DFT results

With r²SCAN, we obtain for a (010) slab of La2AgCu (Pmn2_1, no. 31) (slab thickness = 22.4 Å) an average nearest-neighbour interatomic distance of 2.953 Å, a z_max − z_min of the slab's atomic positions of 21.70 Å and a minimum atomic pair distance r_min of 2.808 Å. Calculations on the (11-20) surface of CsTlZn2Sb2 (P-3m1) (6.8 Å film) with LDA yield a theoretical Eg^dir of 0.390 eV. Calculations on the neutral Bi vacancy in Zr4Bi3 (I-43d, no. 220) (28-atom host supercell, Zr-rich regime) with PBEsol yield a formation energy E_f of 1.08 eV. With PET-OMAD-S (machine-learned potential), we obtain for HfNbSn (I4/mmm, no. 139) a formation enthalpy of -0.36 eV/atom. With MACE-MPA-0 (machine-learned potential), we obtain for Ru2Ni3Cu2 (R-3m) a formation enthalpy of 0.15 eV/atom. Calculations on a neutral interstitial O atom in In7GaP4As4 (Pmm2, no. 25) (supercell size: 32 atoms, reference: pure elements) with r2SCAN+D3(BJ)-ATM yield a formation energy E_f of -1.39 eV. With PBEsol, we obtain for Ta incorporated on the Pd sublattice in L12 FePd3 (sublattice concentration 1/24) a substitution energy of -0.87 eV. With r²SCAN, we obtain for Se substituting for Ga in wurtzite GaN (P63mc) (1 in 18) a theoretical widest band gap in the vicinity of the Fermi level of 0.662 eV and a theoretical E_gap (HOMO-LUMO) of 0.662 eV. Experiment gives undoped GaN (hexagonal, P63mc) a band gap of 3.4 eV. Calculations on Sb incorporated on the As sublattice (site 3 of 3) in Sr2PdNi3As4 (P-4m2, no. 115) (dopant: Sb, 25%) with r²SCAN yield a D(E) averaged from about 0.4 eV below to about 0.4 eV above EF of 0.570 states/eV per atom. Calculations on the neutral Ni vacancy (site 5 of 6) in Pt2Ni6Ge3Si5 (Pm, no. 6) (32 atoms per supercell) with PBEsol yield a D(E) averaged from about 0.4 eV below to about 0.4 eV above EF of 0.313 states/eV per atom. Calculations on the neutral Al vacancy in Nb2Al (I4/mcm, no. 140) (24-atom host supercell, Nb-rich regime) with PET-OMat-S (machine-learned potential) yield a formation energy E_f of 2.28 eV. With PET-MAD-S 1.6 (machine-learned potential), we obtain for Sr4In2Ga (R-3m, no. 166) a bulk modulus K of 25 GPa. Calculations on a (100) slab of W3Al8 (C2/m, no. 12) (slab thickness = 4.5 Å) with EV93 yield a work function φ of 3.78 eV. Calculations on Mg incorporated on the Al sublattice in gamma-TiAl (dopant: Mg, 25%) with PBEsol yield a D(E) averaged from about 0.4 eV below to about 0.4 eV above EF of 0.966 states/eV per atom. Calculations on the neutral Pb vacancy (site 3 of 5) in Pb8Se3Te5 (P2/m, no. 10) (supercell size: 32 atoms, reference: pure elements) with PET-OMAD-S (machine-learned potential) yield a formation energy E_f of 1.48 eV. With SevenNet-0 (machine-learned potential), we obtain for As substituting for P in PdWP2 (P63/mmc) (1 in 16) a substitution energy of 0.37 eV. Calculations on Hg incorporated on the Ga sublattice (site 2 of 2) in CaGa4O7 (C2/c, no. 15) (sublattice concentration 1/8) with r2SCAN+D3(BJ) (remark: doubtful: it includes the strain energy of another functional's geometry) yield a substitution energy of 6.43 eV. Calculations on a film, in (001) orientation, of KNaZnSe2 (thickness t ≈ 8 Å (ordered-cell indices), Te substitution at the outermost Se sites) with PBEsol yield an ionization energy of 4.75 eV. Calculations on K8Au2TeCl5 (Fmm2) (close pair) with r²SCAN yield a pair interaction energy E_int (negative values indicate attraction) of -2.016 eV. With HSE06, we obtain for a (100) slab of inverse trirutile Cr2WO6 (P4_2/mnm, no. 136) (slab thickness = 9.1 Å) (remark: not the ground state) an average nearest-neighbour interatomic distance of 1.870 Å, a z_max − z_min of the slab's atomic positions of 8.816 Å and a minimum atomic pair distance r_min of 1.792 Å. Calculations on a (110) slab of Zr2RuZn (P4/mmm, no. 123) (slab thickness = 11.5 Å) with TASK yield a theoretical energy gap of 0.00 eV. With HSE06, we obtain for a (11-20) slab of NiCuAl2 (R3m, no. 160) (slab thickness = 4.1 Å) a work function φ of 4.32 eV. Calculations on Se incorporated on the S sublattice (site 3 of 4) in PtSTe (Pm, no. 6) (sublattice concentration 1/16) with HSEsol yield a D(E) averaged from about 0.4 eV below to about 0.4 eV above EF of 0.217 states/eV per atom. With HSE06, we obtain for the (100) surface of ZrNiCuSi2 (I-4m2) (3.7 Å film) a work function φ of 3.95 eV.